First-principles data

| Formula | Symmetry | Case | Theory | Remark | Result |
|---|---|---|---|---|---|
| HfRu2Cu intermetallic | P4/mmm | at 4 GPa | DFT (r2SCAN) | - | lattice parameter a 3.894 Å; unit cell dimension c 3.776 Å; volumetric mass density 12.88 g/cm3; avg. NN distance r_NN 2.712 Å; shortest Ru–neighbor distance in the first coordination shell 2.712 Å; longest Ru–X distance (X = first-shell neighbor) 2.753 Å |
| indium gallium aluminum arsenide In4Ga2AlAs7 | C2 | -0.8% biaxial strain in the (001) plane | hybrid DFT (HSE06) | - | calculated bandgap 0.98 eV |
| PuCoC2 | Amm2 | +2.25% biaxial strain in the (001) plane | DFT (r2SCAN) | doubtful | lowest q = 0 optical phonon frequency ν_opt (minus sign if imaginary) 139.8 cm⁻¹ |
| C6H5ClN2 | P-1 | - | DFT (LDA) | doubtful: it includes the strain energy of another functional's geometry | ΔE_f -0.08 eV/atom |
| C2H7NS | Cc | at 3 GPa | HSE06+D3 | - | calculated bandgap 5.13 eV |
| magnesium gold antimonide MgAuSb | F-43m | +2% biaxial strain in the (001) plane | DFT (PBEsol) | - | calculated bandgap 0.00 eV |
| Co3PtNi2 intermetallic | I4_1/amd | +1.2% biaxial strain in the (001) plane | DFT (r2SCAN) | - | density of states within about 0.4 eV of the Fermi energy 0.817 states/eV per atom; degree of spin polarisation around E_F -69.08 %; maximum spin magnetic moment on a single atom 1.991 Bohr magnetons |
| indium gallium aluminum arsenide InGa2Al3As6 | P3m1 | +0.8% uniaxial strain along [11-20] | hybrid DFT (HSE06) | - | mean transverse normal strain 0.022 % |
| hafnium zirconium nickel arsenide Hf2ZrNi4As4 | I-42m | - | DFT (r2SCAN) | - | V/N 17.2 Å³/atom |
| ordered Hg0.25Cd0.75S0.875Se0.125 | P3m1 | - | TPSS | doubtful: it includes the strain energy of another functional's geometry | ΔE_f -0.48 eV/atom |
| Mn3Pt intermetallic | Pm-3n | spins parallel | TM | - | magnetic moment 1.08 μB per atom |
| TaMo3Rh2Co2 intermetallic | Fmm2 | - | hybrid DFT (HSE06) | doubtful: the k-mesh, or the interpolation on it, may be too coarse | density of states within about 0.2 eV of the Fermi energy 0.584 states/eV per atom |
| Sc2In2N3F3 | C2 | - | DFT (PBEsol) | doubtful | direction-averaged hole mass m_h (harmonic mean) 2.372 m0 |
| iron selenide FeSe4 | C2/m | - | DFT (PBEsol) | - | ΔE_f -0.18 eV/atom |
| barium palladium gold phosphide Ba2Pd4AuP3 | P-4m2 | - | hybrid DFT (HSE06) | - | calculated bandgap 0.00 eV |
| Sn2SiSe3S | Cm | Cm order with 56% unlike pairs | DFT (r2SCAN) | - | V/N 30.4 Å³/atom |